When Cd2SrO3 (space group P-3m1) is calculated with DFT (PBEsol), the elastic constant C33 is 176.9 GPa, the elastic constant C44 is 46.03 GPa, the Poisson's ratio (Hill average) is 0.336, the longitudinal speed of sound in a polycrystal is 5.109 km/s, the transverse speed of sound in a polycrystal is 2.540 km/s and the elastic Debye temperature is 351.0 K. When Pd3InSnBi intermetallic (space group No. 146) is calculated with DFT (PBEsol), the elastic constant C33 is 158.5 GPa, the elastic constant C44 is 29.90 GPa, the Poisson's ratio (Hill average) is 0.431, the longitudinal speed of sound in a polycrystal is 3.437 km/s, the transverse speed of sound in a polycrystal is 1.194 km/s and the elastic Debye temperature is 148.6 K. We ran DFT (PBEsol) on rubidium lanthanum indium chloride (RbLaIn2Cl6) (space group No. 146) and found that its elastic constant C33 is 10.83 GPa, its elastic constant C44 is 4.43 GPa, its Poisson's ratio (Hill average) is 0.397, its longitudinal speed of sound in a polycrystal is 2.297 km/s, its transverse speed of sound in a polycrystal is 0.950 km/s and its elastic Debye temperature is 97.77 K. We ran DFT (PBEsol) on AlSiO3 (space group P-31m) and found that its elastic constant C33 is 201.7 GPa, its elastic constant C44 is 40.24 GPa, its highest zone-centre vibration of the computed cell is 819.7 cm⁻¹, its Poisson's ratio (Hill average) is 0.283, its longitudinal speed of sound in a polycrystal is 9.053 km/s and its transverse speed of sound in a polycrystal is 4.981 km/s. We ran CAM-B3LYP on zirconium platinum nickel germanide (Zr2PtNiGe2) (space group No. 160) and found that its elastic constant C33 is 288.5 GPa, its elastic constant C44 is 79.70 GPa, its Poisson's ratio (Hill average) is 0.278, its longitudinal speed of sound in a polycrystal is 5.523 km/s, its transverse speed of sound in a polycrystal is 3.063 km/s and its elastic Debye temperature is 386.3 K. When lanthanum zinc oxide (La4Zn2O) (space group No. 139) is calculated with hybrid DFT (HSE06), the elastic constant C33 is 88.28 GPa, the elastic constant C44 is 15.44 GPa, the Poisson's ratio (Hill average) is 0.313, the longitudinal speed of sound in a polycrystal is 3.807 km/s, the transverse speed of sound in a polycrystal is 1.987 km/s and the elastic Debye temperature is 220.1 K. When lanthanum indium germanide (La3In2Ge) (space group No. 164) is calculated with DFT (PBEsol), the elastic constant C33 is 99.35 GPa, the elastic constant C44 is 19.74 GPa, the Drude plasma energy (mean over directions) is 2.941 eV, the Drude plasma energy (in the basal plane) is 2.812 eV, the Drude plasma energy (along c) is 3.183 eV and the resistivity times mean free path, ρλ (mean over directions) is 28.04 10⁻¹⁶ Ω m². We ran hybrid DFT (HSE06) on As1 Cs1 F6 K1 (space group No. 156) and found that its elastic constant C33 is 10.05 GPa, its elastic constant C44 is 6.31 GPa, its Poisson's ratio (Hill average) is 0.262, its longitudinal speed of sound in a polycrystal is 2.426 km/s, its transverse speed of sound in a polycrystal is 1.378 km/s and its elastic Debye temperature is 169.6 K. We ran DFT (PBEsol) on Zr2TaAuN (space group P4/mmm) and found that its elastic constant C33 is 447.6 GPa, its elastic constant C44 is 60.44 GPa, its Poisson's ratio (Hill average) is 0.318, its longitudinal speed of sound in a polycrystal is 5.096 km/s, its transverse speed of sound in a polycrystal is 2.634 km/s and its elastic Debye temperature is 345.5 K. We ran DFT (PBEsol) on lead zinc tin selenide (Pb2ZnSnSe4) (space group No. 166) and found that its elastic constant C33 is 86.58 GPa, its elastic constant C44 is 27.84 GPa, its Poisson's ratio (Hill average) is 0.382, its longitudinal speed of sound in a polycrystal is 3.246 km/s, its transverse speed of sound in a polycrystal is 1.418 km/s and its elastic Debye temperature is 162.7 K. We ran vdW-DF-C09 on Na2CaGeCl6 (space group R3) and found that its elastic constant C33 is 38.88 GPa, its elastic constant C44 is 10.05 GPa, its Poisson's ratio (Hill average) is 0.386, its longitudinal speed of sound in a polycrystal is 4.304 km/s, its transverse speed of sound in a polycrystal is 1.852 km/s and its elastic Debye temperature is 213.3 K. We ran DFT (PBEsol) on lithium indium oxide (LiInO2) (space group No. 156) and found that its elastic constant C33 is 165.7 GPa, its elastic constant C44 is 19.41 GPa, its Poisson's ratio (Hill average) is 0.331, its longitudinal speed of sound in a polycrystal is 5.415 km/s, its transverse speed of sound in a polycrystal is 2.723 km/s and its elastic Debye temperature is 399.4 K. When niobium carbide (Nb3C2) (space group No. 167) is calculated with DFT (PBEsol), the elastic constant C33 is 448.3 GPa, the elastic constant C44 is 147.0 GPa, the Poisson's ratio (Hill average) is 0.283, the longitudinal speed of sound in a polycrystal is 7.609 km/s, the transverse speed of sound in a polycrystal is 4.183 km/s and the elastic Debye temperature is 594.3 K. When WRh intermetallic (space group No. 129) is calculated with DFT (LDA), the elastic constant C33 is 408.3 GPa, the elastic constant C44 is 159.4 GPa, the Poisson's ratio (Hill average) is 0.341, the longitudinal speed of sound in a polycrystal is 5.406 km/s, the transverse speed of sound in a polycrystal is 2.652 km/s and the elastic Debye temperature is 365.1 K. When Au1 C4 Cs3 N4 (space group No. 161) is calculated with DFT (PBEsol), the elastic constant C33 is 23.74 GPa, the elastic constant C44 is 3.29 GPa, the Poisson's ratio (Hill average) is 0.381, the longitudinal speed of sound in a polycrystal is 1.976 km/s, the transverse speed of sound in a polycrystal is 0.866 km/s and the elastic Debye temperature is 99.83 K. When CsIrO2 (space group P-3m1) is calculated with DFT (PBEsol), the elastic constant C33 is 235.9 GPa, the elastic constant C44 is 16.56 GPa and the Poisson's ratio (Hill average) is 0.313. We ran hybrid DFT (HSE06) on HfTiNbN3 (space group I4mm) and found that its elastic constant C33 is 555.1 GPa, its elastic constant C44 is 107.9 GPa, its Poisson's ratio (Hill average) is 0.264, its longitudinal speed of sound in a polycrystal is 7.394 km/s, its transverse speed of sound in a polycrystal is 4.189 km/s and its elastic Debye temperature is 630.9 K. We ran HSE06+D3(BJ) on B2 In1 N2 P1 (space group No. 156) (remark: doubtful: it relaxed to a cell whose proportions differ from the given one's by over 8%) and found that its elastic constant C33 is 44.50 GPa, its elastic constant C44 is 9.88 GPa and its Poisson's ratio (Hill average) is 0.255. We ran hybrid DFT (HSE06) on niobium iridium silicide (NbIr3Si4) (space group No. 146) and found that its elastic constant C33 is 252.8 GPa, its elastic constant C44 is 79.64 GPa, its Poisson's ratio (Hill average) is 0.296, its longitudinal speed of sound in a polycrystal is 4.915 km/s, its transverse speed of sound in a polycrystal is 2.646 km/s and its elastic Debye temperature is 363.0 K. We ran DFT (PBEsol) on Al2 Se1 Te4 (space group No. 87) and found that its elastic constant C33 is 75.83 GPa, its elastic constant C44 is 17.70 GPa, its highest zone-centre vibration of the computed cell is 332.5 cm⁻¹, its energy of mixing from Al2Se5 and Al2Te5 in the I4/m structure is 76.17 meV/atom, its Poisson's ratio (Hill average) is 0.173 and its longitudinal speed of sound in a polycrystal is 3.125 km/s. When Al1 N2 Si1 Zr4 (space group No. 187) is calculated with DFT (PBEsol), the elastic constant C33 is 269.1 GPa, the elastic constant C44 is 123.7 GPa, the Poisson's ratio (Hill average) is 0.250, the longitudinal speed of sound in a polycrystal is 7.000 km/s, the transverse speed of sound in a polycrystal is 4.043 km/s and the elastic Debye temperature is 534.9 K. We ran DFT (PBEsol) on calcium lanthanum indium nitride (Ca2LaInN) (space group No. 123) and found that its elastic constant C33 is 116.3 GPa, its elastic constant C44 is 45.06 GPa, its Drude plasma energy (mean over directions) is 2.991 eV, its Drude plasma energy (in the basal plane) is 3.088 eV, its Drude plasma energy (along c) is 2.787 eV and its resistivity times mean free path, ρλ (mean over directions) is 17.80 10⁻¹⁶ Ω m². We ran DFT (PBEsol) on ordered AlSb0.75As0.25 (space group No. 166) and found that its elastic constant C33 is 106.9 GPa, its elastic constant C44 is 40.55 GPa, its Poisson's ratio (Hill average) is 0.332, its longitudinal speed of sound in a polycrystal is 4.537 km/s, its transverse speed of sound in a polycrystal is 2.276 km/s and its elastic Debye temperature is 272.3 K. When ZrTi2S5Se (space group P3m1) is calculated with rVV10, the elastic constant C33 is 46.15 GPa, the elastic constant C44 is 11.40 GPa and the Poisson's ratio (Hill average) is 0.240. When barium silver gallium germanide (BaAg2GaGe) (space group No. 107) is calculated with hybrid DFT (HSE06), the elastic constant C33 is 81.13 GPa, the elastic constant C44 is 31.90 GPa, the Poisson's ratio (Hill average) is 0.289, the longitudinal speed of sound in a polycrystal is 3.583 km/s, the transverse speed of sound in a polycrystal is 1.953 km/s and the elastic Debye temperature is 226.4 K. When ordered Cs0.5Rb0.5BrF (space group No. 107) is calculated with B3LYP+SOC, the elastic constant C33 is 30.63 GPa, the elastic constant C44 is 2.87 GPa, the Poisson's ratio (Hill average) is 0.344, the longitudinal speed of sound in a polycrystal is 2.454 km/s, the transverse speed of sound in a polycrystal is 1.198 km/s and the elastic Debye temperature is 127.2 K. We ran DFT (PBEsol) on tantalum tungsten titanium carbide (TaWTiC3) (space group No. 146) and found that its elastic constant C33 is 743.2 GPa, its elastic constant C44 is 86.76 GPa, its Drude plasma energy (mean over directions) is 4.454 eV, its Drude plasma energy (in the basal plane) is 4.666 eV, its Drude plasma energy (along c) is 3.995 eV and its resistivity times mean free path, ρλ (mean over directions) is 7.726 10⁻¹⁶ Ω m². We ran DFT (PBEsol) on lanthanum silver nitride (La3AgN3) (space group No. 123) and found that its elastic constant C33 is 259.9 GPa, its elastic constant C44 is 51.43 GPa, its Poisson's ratio (Hill average) is 0.277, its longitudinal speed of sound in a polycrystal is 5.236 km/s, its transverse speed of sound in a polycrystal is 2.906 km/s and its elastic Debye temperature is 367.5 K. When HfTi2Ga3 intermetallic (space group No. 164) is calculated with DFT (PBEsol), the elastic constant C33 is 260.9 GPa, the elastic constant C44 is 21.08 GPa, the Poisson's ratio (Hill average) is 0.394, the longitudinal speed of sound in a polycrystal is 4.312 km/s, the transverse speed of sound in a polycrystal is 1.804 km/s and the elastic Debye temperature is 239.3 K. We ran DFT (PBEsol) on scandium tungsten boride (Sc2WB6) (space group No. 191) and found that its elastic constant C33 is 423.7 GPa, its elastic constant C44 is 256.0 GPa, its Poisson's ratio (Hill average) is 0.136, its longitudinal speed of sound in a polycrystal is 9.165 km/s, its transverse speed of sound in a polycrystal is 5.950 km/s and its elastic Debye temperature is 929.5 K. We ran HSE06+D3(BJ) on TaMoS3Te (space group P3m1) and found that its elastic constant C33 is 94.11 GPa, its elastic constant C44 is 18.33 GPa and its Poisson's ratio (Hill average) is 0.242. We ran DFT (PBEsol) on S4 Te3 Zn7 (space group No. 160) and found that its elastic constant C33 is 119.2 GPa, its elastic constant C44 is 23.97 GPa, its Poisson's ratio (Hill average) is 0.302, its longitudinal speed of sound in a polycrystal is 4.456 km/s, its transverse speed of sound in a polycrystal is 2.375 km/s and its elastic Debye temperature is 278.6 K.